Calculated properties

DD-PBE0 on HSE06 geometries predicts that F on O's site next to a vacancy of Ge in rutile GeO2 in P42/mnm (charge -2, spin 1/2, about Cs symmetry, nucleus: Ge with 6 O at 1.86 to 1.91 Å, 1.91 Å from the atom with the most spin) has a germanium-73 quadrupole coupling constant (QCC) of 13.9 MHz and a Voronoi atomic spin population ρ of -0.008 electrons.
PBEsol on HSE06 geometries predicts that Ge on Si's site next to interstitial H in beta-Si3N4 in P63/m (charge 0, spin 1/2, about Cs symmetry, nucleus: Ge with 3 N at 1.85 to 1.88 Å, part of the defect and with the most spin) (remark: this charge is never the stable one) has a germanium-73 quadrupole coupling constant (QCC) of 13.9 MHz and a Voronoi atomic spin population ρ of 0.469 electrons.
r²SCAN on HSE06 geometries predicts that a Ge-on-Si substitution neighboring an As-on-Si substitution (Ge_Si–As_Si) in α-quartz silicon dioxide (charge 0, spin 1/2, about C1 symmetry, nucleus: Ge with 4 O at 1.71 to 1.75 Å, part of the defect, 3.0 Å from the atom with the most spin) (remark: this charge is never the stable one) has a germanium-73 quadrupole coupling constant (QCC) of -11.1 MHz and a Voronoi atomic spin population ρ of -0.003 electrons.